First-principles data

BaAu5Ga2 in Immm
functional: r2SCAN
plasma frequency: 4.81 eV
RMS Fermi velocity: 7.13 ×10⁵ m/s
ρλ: 16.1 ×10⁻¹⁶ Ω m²
lowest plasma frequency ωp: 3.98 eV
max. plasma freq.: 5.22 eV
ρ × λ (best axis): 13.8 ×10⁻¹⁶ Ω m²

tetragonal Sr2Ag4InSn3 in P-4m2
functional: r2SCAN
plasma frequency: 5.03 eV
RMS Fermi velocity: 7.67 ×10⁵ m/s
ρλ: 15.3 ×10⁻¹⁶ Ω m²
lowest plasma frequency ωp: 4.33 eV
max. plasma freq.: 5.34 eV
ρ × λ (best axis): 13.4 ×10⁻¹⁶ Ω m²

monoclinic Ta2RuPt in C2/m
functional: r2SCAN
plasma frequency: 4.55 eV
RMS Fermi velocity: 4.34 ×10⁵ m/s
ρλ: 11.1 ×10⁻¹⁶ Ω m²
lowest plasma frequency ωp: 3.43 eV
max. plasma freq.: 5.94 eV
ρ × λ (best axis): 6.67 ×10⁻¹⁶ Ω m²

tetragonal ThZnGe2 in I4/mmm
functional: r2SCAN
plasma frequency: 2.68 eV
RMS Fermi velocity: 7.02 ×10⁵ m/s
ρλ: 52.5 ×10⁻¹⁶ Ω m²
lowest plasma frequency ωp: 1.46 eV
max. plasma freq.: 3.11 eV
ρ × λ (best axis): 40.8 ×10⁻¹⁶ Ω m²

orthorhombic Ca3MoN3 in Cmcm
functional: r2SCAN
plasma frequency: 0.41 eV
RMS Fermi velocity: 1.74 ×10⁵ m/s
ρλ: 610 ×10⁻¹⁶ Ω m²
lowest plasma frequency ωp: 0.24 eV
max. plasma freq.: 0.62 eV
ρ × λ (best axis): 291 ×10⁻¹⁶ Ω m²

tetragonal Ti2CoPt2CuAl2 in P-4m2
functional: r2SCAN
plasma frequency: 1.63 eV
RMS Fermi velocity: 2.49 ×10⁵ m/s
ρλ: 48.9 ×10⁻¹⁶ Ω m²
lowest plasma frequency ωp: 1.60 eV
max. plasma freq.: 1.64 eV
ρ × λ (best axis): 48.6 ×10⁻¹⁶ Ω m²

monoclinic Ti8BiSb2 in C2/m
functional: r2SCAN
plasma frequency: 1.18 eV
RMS Fermi velocity: 1.39 ×10⁵ m/s
ρλ: 53.0 ×10⁻¹⁶ Ω m²
lowest plasma frequency ωp: 0.94 eV
max. plasma freq.: 1.34 eV
ρ × λ (best axis): 43.0 ×10⁻¹⁶ Ω m²

orthorhombic YSc3As4 in Cmmm
functional: r2SCAN
plasma frequency: 2.20 eV
RMS Fermi velocity: 6.32 ×10⁵ m/s
ρλ: 66.8 ×10⁻¹⁶ Ω m²
lowest plasma frequency ωp: 2.11 eV
max. plasma freq.: 2.36 eV
ρ × λ (best axis): 58.7 ×10⁻¹⁶ Ω m²

tetragonal CaY2In9 in P4/mmm
functional: r2SCAN
plasma frequency: 5.90 eV
RMS Fermi velocity: 8.49 ×10⁵ m/s
ρλ: 13.0 ×10⁻¹⁶ Ω m²
lowest plasma frequency ωp: 5.86 eV
max. plasma freq.: 5.98 eV
ρ × λ (best axis): 12.8 ×10⁻¹⁶ Ω m²

tetragonal Cu5ZnGa2 in I4/mmm
functional: r2SCAN
plasma frequency: 8.06 eV
RMS Fermi velocity: 11.8 ×10⁵ m/s
ρλ: 9.17 ×10⁻¹⁶ Ω m²
lowest plasma frequency ωp: 7.50 eV
max. plasma freq.: 8.32 eV
ρ × λ (best axis): 8.57 ×10⁻¹⁶ Ω m²

tetragonal NdAu2Si2 in I4/mmm
functional: r2SCAN
plasma frequency: 5.13 eV
RMS Fermi velocity: 8.97 ×10⁵ m/s
ρλ: 17.1 ×10⁻¹⁶ Ω m²
lowest plasma frequency ωp: 5.06 eV
max. plasma freq.: 5.17 eV
ρ × λ (best axis): 16.1 ×10⁻¹⁶ Ω m²

orthorhombic Hf2IrSi2 in Immm
functional: r2SCAN
plasma frequency: 3.87 eV
RMS Fermi velocity: 4.22 ×10⁵ m/s
ρλ: 15.0 ×10⁻¹⁶ Ω m²
lowest plasma frequency ωp: 2.98 eV
max. plasma freq.: 4.86 eV
ρ × λ (best axis): 9.97 ×10⁻¹⁶ Ω m²

Nd2Co2Al in Immm
functional: r2SCAN
plasma frequency: 3.31 eV
RMS Fermi velocity: 3.96 ×10⁵ m/s
ρλ: 19.4 ×10⁻¹⁶ Ω m²
lowest plasma frequency ωp: 2.63 eV
max. plasma freq.: 3.87 eV
ρ × λ (best axis): 14.3 ×10⁻¹⁶ Ω m²

monoclinic Mg4Ag2Ga5 in P2/m
functional: r2SCAN
plasma frequency: 6.74 eV
RMS Fermi velocity: 9.81 ×10⁵ m/s
ρλ: 11.3 ×10⁻¹⁶ Ω m²
lowest plasma frequency ωp: 5.80 eV
max. plasma freq.: 7.74 eV
ρ × λ (best axis): 9.24 ×10⁻¹⁶ Ω m²

hexagonal La2Mg12Ag7 in P-6
functional: r2SCAN
plasma frequency: 3.99 eV
RMS Fermi velocity: 5.08 ×10⁵ m/s
ρλ: 17.4 ×10⁻¹⁶ Ω m²
lowest plasma frequency ωp: 3.47 eV
max. plasma freq.: 4.87 eV
ρ × λ (best axis): 11.8 ×10⁻¹⁶ Ω m²

monoclinic Ba2Mg3Si4 in C2/m
functional: r2SCAN
plasma frequency: 1.44 eV
RMS Fermi velocity: 3.47 ×10⁵ m/s
ρλ: 89.0 ×10⁻¹⁶ Ω m²
lowest plasma frequency ωp: 1.29 eV
max. plasma freq.: 1.58 eV
ρ × λ (best axis): 78.1 ×10⁻¹⁶ Ω m²

hexagonal MgRhZn6 in P6/mmm
functional: r2SCAN
plasma frequency: 5.12 eV
RMS Fermi velocity: 6.25 ×10⁵ m/s
ρλ: 13.2 ×10⁻¹⁶ Ω m²
lowest plasma frequency ωp: 4.93 eV
max. plasma freq.: 5.48 eV
ρ × λ (best axis): 13.1 ×10⁻¹⁶ Ω m²

monoclinic Ru2Rh6Pt in C2/m
functional: r2SCAN
plasma frequency: 6.28 eV
RMS Fermi velocity: 4.44 ×10⁵ m/s
ρλ: 6.06 ×10⁻¹⁶ Ω m²
lowest plasma frequency ωp: 5.76 eV
max. plasma freq.: 6.55 eV
ρ × λ (best axis): 5.70 ×10⁻¹⁶ Ω m²

orthorhombic Hf2Rh3Pt3 in Pmmm
functional: r2SCAN
plasma frequency: 4.79 eV
RMS Fermi velocity: 4.46 ×10⁵ m/s
ρλ: 10.5 ×10⁻¹⁶ Ω m²
lowest plasma frequency ωp: 4.20 eV
max. plasma freq.: 5.15 eV
ρ × λ (best axis): 9.08 ×10⁻¹⁶ Ω m²

monoclinic FePd3Au in C2/c
functional: r2SCAN
plasma frequency: 4.70 eV
RMS Fermi velocity: 4.69 ×10⁵ m/s
ρλ: 13.6 ×10⁻¹⁶ Ω m²
lowest plasma frequency ωp: 4.06 eV
max. plasma freq.: 5.13 eV
ρ × λ (best axis): 11.5 ×10⁻¹⁶ Ω m²

monoclinic La3Pd8Ga3 in C2/m
functional: r2SCAN
plasma frequency: 3.12 eV
RMS Fermi velocity: 4.21 ×10⁵ m/s
ρλ: 22.9 ×10⁻¹⁶ Ω m²
lowest plasma frequency ωp: 2.61 eV
max. plasma freq.: 3.74 eV
ρ × λ (best axis): 16.9 ×10⁻¹⁶ Ω m²

Y2MgRh4Sn3 in P-4m2
functional: r2SCAN
plasma frequency: 3.93 eV
RMS Fermi velocity: 4.63 ×10⁵ m/s
ρλ: 15.6 ×10⁻¹⁶ Ω m²
lowest plasma frequency ωp: 3.65 eV
max. plasma freq.: 4.06 eV
ρ × λ (best axis): 14.1 ×10⁻¹⁶ Ω m²

trigonal Y2Mg3Pd4 in P-3m1
functional: r2SCAN
plasma frequency: 5.15 eV
RMS Fermi velocity: 6.36 ×10⁵ m/s
ρλ: 12.3 ×10⁻¹⁶ Ω m²
lowest plasma frequency ωp: 4.83 eV
max. plasma freq.: 5.31 eV
ρ × λ (best axis): 11.4 ×10⁻¹⁶ Ω m²

hexagonal ZrSe in P63/mmc
functional: r2SCAN
plasma frequency: 3.36 eV
RMS Fermi velocity: 4.72 ×10⁵ m/s
ρλ: 24.7 ×10⁻¹⁶ Ω m²
lowest plasma frequency ωp: 3.31 eV
max. plasma freq.: 3.45 eV
ρ × λ (best axis): 24.0 ×10⁻¹⁶ Ω m²

tetragonal Ti8CO4 in P-4m2
functional: r2SCAN
plasma frequency: 2.23 eV
RMS Fermi velocity: 1.72 ×10⁵ m/s
ρλ: 19.4 ×10⁻¹⁶ Ω m²
lowest plasma frequency ωp: 2.21 eV
max. plasma freq.: 2.26 eV
ρ × λ (best axis): 19.1 ×10⁻¹⁶ Ω m²

orthorhombic Cu2GeS3 in Imm2
functional: r2SCAN
plasma frequency: 0.41 eV
RMS Fermi velocity: 2.05 ×10⁵ m/s
ρλ: 663 ×10⁻¹⁶ Ω m²
lowest plasma frequency ωp: 0.28 eV
max. plasma freq.: 0.58 eV
ρ × λ (best axis): 355 ×10⁻¹⁶ Ω m²

orthorhombic YMg6Hf in Cmmm
functional: r2SCAN
plasma frequency: 3.33 eV
RMS Fermi velocity: 4.87 ×10⁵ m/s
ρλ: 23.4 ×10⁻¹⁶ Ω m²
lowest plasma frequency ωp: 3.10 eV
max. plasma freq.: 3.58 eV
ρ × λ (best axis): 22.4 ×10⁻¹⁶ Ω m²

monoclinic Sn3AsSe6 in P21/m
functional: r²SCAN+rVV10
plasma frequency: 1.63 eV
RMS Fermi velocity: 2.83 ×10⁵ m/s
ρλ: 56.9 ×10⁻¹⁶ Ω m²
lowest plasma frequency ωp: 1.04 eV
max. plasma freq.: 2.11 eV
ρ × λ (best axis): 32.6 ×10⁻¹⁶ Ω m²

rhombohedral Ti2Ni2Zn3 in R-3m
functional: r2SCAN
plasma frequency: 2.16 eV
RMS Fermi velocity: 2.79 ×10⁵ m/s
ρλ: 31.6 ×10⁻¹⁶ Ω m²
lowest plasma frequency ωp: 2.10 eV
max. plasma freq.: 2.29 eV
ρ × λ (best axis): 28.2 ×10⁻¹⁶ Ω m²

La3Zn2Si2 in C2/m
functional: r2SCAN
plasma frequency: 3.01 eV
RMS Fermi velocity: 3.62 ×10⁵ m/s
ρλ: 20.9 ×10⁻¹⁶ Ω m²
lowest plasma frequency ωp: 2.65 eV
max. plasma freq.: 3.54 eV
ρ × λ (best axis): 15.2 ×10⁻¹⁶ Ω m²

hexagonal Sr2IrIn3 in P63/mmc
functional: r2SCAN
plasma frequency: 3.43 eV
RMS Fermi velocity: 4.97 ×10⁵ m/s
ρλ: 21.5 ×10⁻¹⁶ Ω m²
lowest plasma frequency ωp: 2.83 eV
max. plasma freq.: 3.69 eV
ρ × λ (best axis): 18.4 ×10⁻¹⁶ Ω m²

tetragonal MnNi5 in P4/mmm
functional: r2SCAN
plasma frequency: 2.82 eV
RMS Fermi velocity: 1.84 ×10⁵ m/s
ρλ: 13.4 ×10⁻¹⁶ Ω m²
lowest plasma frequency ωp: 1.77 eV
max. plasma freq.: 3.22 eV
ρ × λ (best axis): 10.2 ×10⁻¹⁶ Ω m²